Simulation summary

the gas-phase ion-pair formation e⁻ + ZnEt2(NH3) → ZnEt(NH3)⁺ + C2H5⁻ + e⁻ was studied in CCSD(T)//ωB97X-D3(BJ) (remark: not checked against measurements), where its thermochemical threshold energy at 0 K equals 8.10 eV.

a substitutional iridium impurity on a host site 4.5 Å below the stepped (211) face of rhodium was studied in rev-vdW-DF2 (remark: this method missed its lab check on pure metals), where its substitution energy (Ir taken from solid Ir, Rh returned to solid Rh) equals -0.08 eV.

Within r2SCAN, an In atom (bonded to 4 O; 3.67 Å from the defect) at an O vacancy with one H 3.1 Å away (charge -1; as H on metal; the missing O was bonded to 4 In; the metals nearest to the vacant site are In at 1.7 Å, In at 1.9 Å, In at 2.2 Å, In at 3.1 Å and In at 3.7 Å) in amorphous In-Ga-Zn oxide (In:Ga:Zn = 10:1:1) (remark: such values missed their lab check, which had only other elements; a learned potential made the glass; it may ionize in a larger cell; metals trap two of the electrons, and in HSE06 such forms are almost never as stable as charge +1) is found to have a quadrupole coupling C_Q of ¹¹⁵In of 107 MHz and a field-gradient asymmetry η of 0.87.

Within DD-r2SCAN, the complex formed by N at the O position and Al at the Si position (N(O)–Al(Si)) in alpha-quartz silicon dioxide in P3221, #154 (lowest-energy configuration for each charge state) (remark: its two charges lie on unlike sites or axes; not checked against measurements) is found to have a transition level above valence band (+1/0) of 2.75 eV.

adsorption of C2H4 on bare hexagonal La2O3(0001) (adsorbed without dissociation, 0.83/nm²) was studied in rev-vdW-DF2//r2SCAN+rVV10, where its adsorption energy (negative if bound) equals -0.31 eV.

The complex formed by N at the O position and Mg at the In position (N(O)–Mg(In)) in cubic indium sesquioxide (defect charge +1, S = 1/2, In position (6 × O, d_avg = 2.19 Å), ~C1 point symmetry) was studied in HSE06, where its net spin on all the In atoms equals 0.00 electrons, its net spin on all the Mg atoms equals 0.01 electrons, its net spin on all the N atoms equals 0.68 electrons and its net spin on all the O atoms equals 0.31 electrons.

Substitutional Br (Br(Si)) in diamond cubic elemental silicon (charge state +2, 1 unpaired electron, free-carrier scattering neglected, defect concentration 1 × 10²⁰ cm⁻³) was studied in PBEsol (partly with r2SCAN force constants) + T-matrix and Boltzmann transport (remark: the same calculation in r2SCAN missed its lab check on dopants that give free carriers; leaves out scattering by the defect's spin or reorientation; from a small supercell, whose images affect the defect strongly), where its mean phonon-defect scattering rate from the force-constant change alone (1 THz) equals 0.55 ns⁻¹, its mean phonon-defect scattering rate from the force-constant change alone (1.5 THz) equals 3.0 ns⁻¹, its mean phonon-defect scattering rate from the force-constant change alone (2 THz) equals 12 ns⁻¹, its mean phonon-defect scattering rate from the force-constant change alone (3 THz) equals 200 ns⁻¹, its mean phonon-defect scattering rate from the force-constant change alone (4 THz) equals 160 ns⁻¹ and its mean phonon-defect scattering rate from the force-constant change alone (6 THz) equals 96 ns⁻¹.

Li on C's site in C in Fd-3m (charge -1, spin 1, about Cs symmetry, nucleus: C with 3 C at 1.47 to 1.49 Å and 1 Li at 1.68 Å, 2.85 Å from the atom with the most spin) was studied in r2SCAN on HSE06 geometries, where its net spin on the atom (in its Voronoi cell) equals 0.141 electrons.

Cr on Sn's site in rutile SnO2 in P42/mnm (net spin 2 μB at charge +2 and 1 μB at charge +1) was studied in HSE06 (remark: the spin is unsure; from an extrapolated curve; such barriers missed their lab check, and real ones can be far lower), where its classical capture barrier from the configuration-coordinate curves (electron capture at charge +2) equals 0.43 eV, its Marcus capture barrier (electron capture at charge +2) equals 0.40 eV and its Marcus capture barrier (hole capture at charge +1) equals 0.17 eV.

an adjacent Hf-on-Mo and O-on-S substitution pair in suspended monolayer 2H-MoS2 was studied in HSE06 (remark: such values missed their lab check), where its transition level above valence band (+1/0) equals -0.03 eV, its transition level below conduction band (+1/0) equals 2.25 eV, its transition level relative to the vacuum level (+1/0) equals -6.40 eV, its transition level above valence band (0/-1) equals 0.93 eV, its transition level below conduction band (0/-1) equals 1.30 eV and its transition level relative to the vacuum level (0/-1) equals -5.45 eV.

Within ωB97M-V//ωB97X-D3(BJ), the bimolecular gas-phase exchange RhH2Cl + BH3 → RhH3 + BH2Cl (remark: not checked against measurements) is found to have a reaction enthalpy at 298 K of -61.8 kJ/mol, a Gibbs energy of reaction at 100 °C and 1 bar of -61.7 kJ/mol, a Gibbs energy of reaction at 200 °C and 1 bar of -61.5 kJ/mol, a Gibbs energy of reaction at 300 °C and 1 bar of -61.3 kJ/mol and a Gibbs energy of reaction at 400 °C and 1 bar of -61.1 kJ/mol.

CH3C(CH2)CH3 on the mixed aluminum/ruthenium-terminated RuAl (110) surface was studied in r2SCAN+rVV10//rev-vdW-DF2 (remark: the same calculation in rev-vdW-DF2 missed its lab check; the slab's lower magnetic state isn't used), where its adsorption energy (negative if bound) equals -1.46 eV and its formation energy (against CH4(g) and H2(g)) equals 2.24 eV.